First-principles data

We ran r²SCAN+rVV10 on a surface O atom (bonded to Si, and to Al of the adsorbate; 0.3 Å below the adsorbate-free surface's top heavy atom) beside the adsorbed product of the step O-AlMe(OiPr)* + H → O-AlMe(OCMe2)* + H2 (earlier: AlMe2(OiPr) monomer binds at O-H and loses Me as CH4) on (101) face of alpha-cristobalite SiO2 carrying 4.9 hydroxyls per square nanometre as single silanols (coverage 0.61 × 10¹⁴ cm⁻²) (remark: the product may have lower forms) and found that its d_O-Si is 1.59 Å and its O–Al bond length to the adsorbate is 1.73 Å.